PdPt3Si4 (space group Amm2), +1% strain applied along the [010] axis | MACE-MPA-0 (machine-learned potential) | E(ε) − E(0): 0.527 meV per atom | uniaxial normal stress (compression negative): 1.176 GPa
ordered Ge0.25Sn0.75O2 (space group Immm) | PET-OMAD-S+D3(BJ) (machine-learned potential) | average volume per atom: 11.3 Å3/atom
VSe2 (vanadium diselenide), atomically thin sheet, biaxially strained in plane by +2.4% | hybrid DFT (HSE06) (remark: not the ground state) | calculated bandgap: 0.00 eV
Ti2NbCN2 (space group P3m1) | SevenNet-l3i5 (machine-learned potential) (remark: without LO-TO splitting) | ω_max(Γ): 587 cm-1
CuAlTe2 (copper aluminum ditelluride) (space group P3m1), biaxially strained by -2% in the (0001) plane | AM05 (remark: without LO-TO splitting) | ω_max(Γ): 350 cm-1
SnC2O6 (space group C2) | WC | average volume per atom: 9.8 Å3/atom
Mo2RhCoAl4 (space group R-3m), under 12 GPa pressure | DFT-PBE | a-axis length: 4.219 Å | c-axis lattice parameter: 20.63 Å | crystal density: 7.233 g cm⁻³ | mean nearest-neighbour (NN) spacing: 2.553 Å | mean distance between the cobalt site and the 14 closest atoms: 2.740 Å
WV2MoO10, sheet | DFT-PBE | ionization energy: 5.66 eV
ordered Mg1.5Zn0.5SnO4 (space group R-3m) | rigid-ion Morse (force field) | average volume per atom: 11.5 Å3/atom
PrNi2Sb2 (space group I4/mmm) | DFT-PBE (remark: not the ground state) | average volume per atom: 20.6 Å3/atom
W4Mo3N7 (space group P-6m2), P-6m2 order with 14% unlike pairs | revTPSS (remark: doubtful: it includes the strain energy of another functional's geometry) | energy relative to the P-6m2 ordering with 21% unlike pairs: 4.559 meV per atom
Mo2VReS8 (space group Pmm2), biaxially strained by -2.4% in the (010) plane | r2SCAN+D3(BJ) | average volume per atom: 16.6 Å3/atom
ScTaCd2As2 (space group F222) | PBE+SOC | calculated bandgap: 0.00 eV
NbZrO4 (space group P4/mmm) | TPSS | density of electronic states g(E) within roughly 0.2 eV on either side of the Fermi level: 0.724 states/eV per atom
ordered Hf0.5Zr0.5O2 (space group I41/a), +1% strain applied along the [001] axis | DFT-PBE | E(ε) − E(0): 0.770 meV per atom | uniaxial normal stress (compression negative): 2.398 GPa
ordered Mg0.75Cd0.125Zn0.125O (space group C2/m), +0.75% strain applied along the [100] axis | DFT-PBE | harmonic mean of the directional hole effective masses: 1.061 m_0 | E(ε) − E(0): 0.415 meV per atom | uniaxial normal stress (compression negative): 1.961 GPa
CdPbS2 (space group P4/mmm), at 4 GPa | DFT-PBE | average volume per atom: 22.6 Å3/atom
Ga2AsBi (space group P-4m2) | MACE-MPA-0 (machine-learned potential) | relative total energy (P3m1 phase taken as zero): -26.94 meV per atom
ordered Y3In0.5Al0.5N4 (space group C2/m), ε = +1.5% along [100], all other strain components zero | DFT (r2SCAN) | calculated Eg (direct): 1.228 eV
ordered BaS0.5Te0.5 (space group R-3m), biaxially strained by +1.5% in the (0001) plane | PET-OMAD-S+D3(BJ) (machine-learned potential) | average volume per atom: 35.5 Å3/atom
HfSiO4 (hafnium silicate) (space group I41md), at the lattice parameters of GeSiO4 | DFT (LDA) | mean nearest-neighbour (NN) spacing: 1.718 Å | mean distance between the hafnium site and the 6 closest atoms: 1.941 Å
Ca2BiTaO6 (space group I4/m) | CHGNet 0.3.0 (machine-learned potential) | average volume per atom: 14.4 Å3/atom
ordered AlP0.75Sb0.25 (space group R3m), -1% strain applied along the [0001] axis | DFT-PBE | a-axis length: 4.021 Å | c-axis lattice parameter: 39.12 Å | crystal density: 2.933 g cm⁻³ | mean nearest-neighbour (NN) spacing: 2.406 Å | shortest center-to-vertex distance in the Al coordination polyhedron: 2.368 Å | first-shell Al bond distance (max.): 2.656 Å
fluorite calcium fluoride | DFT-PBEsol | calculated Eg (direct): 7.404 eV [measured: smallest direct gap 11.7 eV (fluorite, single crystal, Γ15-Γ1 interband transition, above exciton peak, reflection spectra)]